Simulation summary

YRhTe (F-43m) / LDA / bulk modulus B 118 GPa
PbGe6Si (#156) / PBEsol / bulk modulus B 60 GPa